Computed values

## ordered TiGe0.5Si1.5 (space group Aem2)
SCAN results
density of states within about 0.4 eV of the Fermi level: 0.712 states/eV per atom

## ordered Nb4NiSn0.5Si0.5 (space group P422)
LDA results
density of states within about 0.4 eV of the Fermi level: 0.868 states/eV per atom